Simulation summary

r2SCAN with semicore states predicts that a Ga atom (bonded to 4 O at 1.82 to 1.85 Å) in amorphous InGaZnO_x (In/Ga/Zn molar ratio 1/4/1) (pristine structure from quench run 8) (remark: such values missed their lab check; a learned potential made the glass) has a quadrupole coupling C_Q of ⁷¹Ga of 12.7 MHz.
r2SCAN+rVV10 with HSE06 band edges gives interstitial As in Mg3CdTe4 in P-43m (an ordered alloy) (remark: a lower state may be missing; a charge may not be stable) a zero phonon line (hole capture at charge 0) of 1.38 eV and a relaxation energy (hole capture at charge 0) of 1.17 eV.
rev-vdW-DF2//r2SCAN+rVV10 gives the etch step (*As)2(*AsH)GaF → the surface without it + GaF(g) (GaF leaving; once the site has reacted with 1 HF) on clean GaAs(110) (simulation cell of 1.35 nm²) (remark: not checked against measurements) a reaction energy (to the separated products) of 1.99 eV and a desorption energy of the gaseous product of 0.78 eV.
DFT-r2SCAN predicts that an O atom (bonded to 2 In and 1 Zn; to 2 In and 2 Zn without the defect; 3.93 Å from the defect) at an O vacancy holding one H (charge -1; as H on metal; the missing O was bonded to 1 In, 1 Ga and 2 Zn; nearest metals Zn at 1.6 Å, Zn at 1.8 Å, Ga at 2.2 Å, In at 2.3 Å and Zn at 2.6 Å) in amorphous InGaZnO_x (In/Ga/Zn molar ratio 1/3/6) (remark: not checked against measurements; a learned potential made the glass; it may ionize in a larger cell; metals trap two of the electrons, and in HSE06 such forms are almost never as stable as charge +1; without the cell's charged background, about 0.2 eV higher per unit of positive charge; with the core hole its sign may differ) has an initial-state O 1s binding-energy shift (relative to its element's mean in the defect-free film) of -0.53 eV and an initial-state O 1s binding-energy shift (relative to the same atom without the defect) of -0.17 eV.